First-principles data

* trigonal Nb3V8W (space group P3m1, no. 156): DFT-r2SCAN mean Bader basin volume (Nb) 16.6 Å³, mean Bader basin volume (V) 13.3 Å³, mean Bader basin volume (W) 21.9 Å³
* hexagonal AuScZn (space group P-6m2, no. 187): DFT-r2SCAN states at the Fermi level 0.47 per eV per atom